First-principles data

- Ni2GeF8 in C2/m: r2SCAN+U formation enthalpy -2.4 eV/atom
- Rh2PdZn4 in I4/mmm: DFT (r2SCAN) reflectance at 450 nm 53 %, reflectance at 550 nm 57 %, reflectance at 633 nm 57 %, reflectance at 650 nm 57 %
- BaPt4Si4 in I4/m: DFT (r2SCAN) volume 18 Å3/atom
- In<sub>3</sub>Rh<sub>2</sub>Ba<sub>2</sub> in C2/m: DFT (r2SCAN) ε<sub>2</sub>^inter(0.5 eV) 57, ε<sub>2</sub>^inter(0.75 eV) 46, ε<sub>2</sub>^inter(1 eV) 35, ε<sub>2</sub>^inter(1.25 eV) 21, ε<sub>2</sub>^inter(1.5 eV) 16, ε<sub>2</sub>^inter(2 eV) 14
- LaSrSi<sub>4</sub>N<sub>7</sub> in P6<sub>3</sub>mc: DFT (r2SCAN) effective mass of electrons 0.45 m_e
- GaLa<sub>2</sub>Sb<sub>4</sub> in P-4m2: r2SCAN+rVV10 shortest Ga–Sb distance 2.71 Å, nearest-neighbour Sb–Sb distance 3.12 Å, shortest La–Sb distance 3.32 Å
- Ag2O3 in Fdd2: DFT (r2SCAN) ratio of bulk modulus to shear modulus 2.44, longitudinal wave velocity 4.57 km/s, transverse acoustic velocity 2.35 km/s, average speed of sound 2.64 km/s, θ<sub>D</sub> 338 K, theoretical minimum κ<sub>L</sub> 0.96 W m⁻¹ K⁻¹
- ZnTa2O6 in Pbcn: DFT (r2SCAN) G 71.1 GPa, Young's modulus (Y) 189 GPa, Poisson's ratio 0.33, density 8.53 g/cc, bulk modulus (K) 181 GPa, universal anisotropy 0.26
- Au<sub>2</sub>Ag<sub>9</sub>Ba<sub>3</sub> in Immm: DFT (r2SCAN) occupation n_5p per Ba atom 6.0, occupied Ba 5p band center relative to the Fermi level -13.82 eV, occupation n_4d per Ag atom 9.9, occupied Ag 4d band center relative to the Fermi level -4.73 eV, occupation n_5d per Au atom 9.8, occupied Au 5d band center relative to the Fermi level -4.24 eV
- ZrZnBi<sub>2</sub>O<sub>6</sub> in R3: DFT (r2SCAN) occupation n_6s per Bi atom 1.8, centre of gravity of the occupied Bi 6s states with respect to the top of the valence band -8.13 eV, occupation n_6p per Bi atom 1.3, centre of gravity of the occupied Bi 6p states with respect to the top of the valence band -3.50 eV, occupation n_3d per Zn atom 9.9, centre of gravity of the occupied Zn 3d states with respect to the top of the valence band -4.35 eV
- Al<sub>2</sub>GaAgSc<sub>4</sub> in R-3m: DFT (r2SCAN) ε<sub>2</sub>^inter(0.5 eV) 14, ε<sub>2</sub>^inter(0.75 eV) 13, ε<sub>2</sub>^inter(1 eV) 20, ε<sub>2</sub>^inter(1.25 eV) 24, ε<sub>2</sub>^inter(1.5 eV) 29, ε<sub>2</sub>^inter(2 eV) 21
- C8H12N6NiO2S2 in P21/c: r2SCAN+rVV10 shortest C–H distance 1.09 Å, shortest C–N distance 1.17 Å, shortest O–S distance 1.53 Å, shortest Ni–N distance 2.03 Å